Crystal & Space group & System & Functional & Remark & Result \\
\hline
AlTlSb₂ & P-4m2, no. 115 & +3% shear strain between [100] and [001] & DFT-PBEsol & - & E_strain 2.405 meV per atom; shear component of the stress tensor 0.790 GPa \\
Sb₂Ge₃O₉ & - & freestanding sheet, +0.5% uniaxial strain in its plane, at right angles to a shortest lattice vector & SevenNet-l3i5 (machine-learned potential) & - & E_strain 0.037 meV per atom; σ2D (uniaxial, tensile positive) 0.082 N/m \\
ordered AlSe₀.₇₅S₀.₂₅ & P3m1, no. 156 & -1.5% biaxial strain in the (0001) plane, other dimensions held & PBE+D3(BJ) & - & E_strain 4.713 meV per atom; average in-plane stress (tensile positive) -1.981 GPa \\
In₇Cu₂Ag₂Au & P2, no. 3 & -2% biaxial strain in the (001) plane & MACE-MPA-0 (machine-learned potential) & - & E_strain 4.164 meV per atom; average in-plane stress (tensile positive) -1.563 GPa \\
2H-WSSe & - & +1.8% shear strain between [0001] and [11-20] & PET-OMat-S+D3(BJ) (machine-learned potential) & - & E_strain 0.277 meV per atom; shear component of the stress tensor 0.269 GPa \\
Al₂NP & R3m, no. 160 & -1% biaxial strain in the (11-20) plane & DFT (LDA) & - & E_strain 2.266 meV per atom; average in-plane stress (tensile positive) -2.622 GPa \\
ordered Zr₀.₅Ti₀.₅O₂ & Pmn2₁, no. 31 & +1% uniaxial strain along [100] & DFT-PBE & - & E_strain 0.808 meV per atom; uniaxial stress σ (positive in tension) 1.399 GPa \\
ordered In₀.₈Al₀.₂P & R3m, no. 160 & -3% biaxial strain in the (0001) plane, other dimensions held & DFT-PBE & - & E_strain 24.23 meV per atom; average in-plane stress (tensile positive) -5.333 GPa \\
Al₃YLa₂O₉ & Cmmm, no. 65 & +1.6% biaxial strain in the (001) plane, other dimensions held & DFT-PBE & - & E_strain 7.438 meV per atom; average in-plane stress (tensile positive) 6.731 GPa \\
TiSiO4 & Cmmm & +2.4% uniaxial strain along [100], other dimensions held & rigid-ion Morse (force field) & - & E_strain 7.153 meV per atom; uniaxial stress σ (positive in tension) 9.804 GPa \\
TlCu₂LaBa₂O₇ & Pmm2, no. 25 & +1% uniaxial strain along [001] & DFT (r2SCAN) & - & E_strain 0.554 meV per atom; uniaxial stress σ (positive in tension) 1.262 GPa \\
marcasite-type RuTe₂ & Pnnm, no. 58 & +1.2% uniaxial strain along [100] & PET-MAD-S 1.6 (machine-learned potential) & - & E_strain 1.245 meV per atom; uniaxial stress σ (positive in tension) 1.435 GPa \\
Hf3Ti5Si8 & Pm & +1% biaxial strain in the (001) plane & DFT-PBE & - & E_strain 2.780 meV per atom; average in-plane stress (tensile positive) 2.979 GPa \\
AgPtRu₂ & P3m1, no. 156 & -1.5% biaxial strain in the (0001) plane & DFT (r2SCAN) & doubtful & E_strain 11.63 meV per atom \\
AlGaIn₂Sb₄ & Cm, no. 8 & +3% biaxial strain in the (001) plane & DFT (LDA) & - & E_strain 14.27 meV per atom; average in-plane stress (tensile positive) 2.401 GPa \\
NbVO₄ & Cmmm, no. 65 & +0.8% biaxial strain in the (001) plane & PET-OMat-S (machine-learned potential) & - & E_strain 1.300 meV per atom; average in-plane stress (tensile positive) 2.231 GPa \\